Computed values

TASK gives an O vacancy with added N near the interface of amorphous Al2O3 on amorphous InGaZnO4 (1.4 Å into the amorphous Al2O3 from interface 2) (remark: one site in one model; a metastable level in HSE06; the passivant doesn't stay bonded at the defect; includes a wider rearrangement of the stack; an unsure charge correction; the same calculation in HSE06 missed its lab check) an E(+4/+3) − E_V, with E_V of amorphous InGaZnO4 of 2.11 eV. r²SCAN predicts that near-interfacial V_O defect with one N atom added, a-SiO2 on a-InGaZnO4 (2.2 Å into the a-InGaZnO4 from interface 2) (remark: one site in one model; a metastable level in HSE06; the glass itself may hold the carrier; includes a wider rearrangement of the stack; an unsure charge correction; the same calculation in HSE06 missed its lab check) has an E(+2/+1) − E_V, with E_V of amorphous InGaZnO4 of 0.94 eV and an E(+1/0) − E_V, with E_V of amorphous InGaZnO4 of 0.30 eV. TASK predicts that an O vacancy with added 2 H near the interface of amorphous HfO2 on amorphous InGaZnO4 (2.0 Å into the amorphous InGaZnO4 from interface 2) (remark: one site in one model; a metastable level in HSE06; the passivant doesn't stay bonded at the defect; the same calculation in HSE06 missed its lab check) has an E(+3/+2) − E_V, with E_V of amorphous InGaZnO4 of 1.33 eV.